Computed values

Calculations on a (10-10)-oriented surface of hexagonal ZrN in P63/mmc, No. 194 (film thickness 11.0 Å) with DFT (PBE) (remark: doubtful: it includes the strain energy of another functional's geometry) yield a surface energy per unit area of 2.1 J/m^2.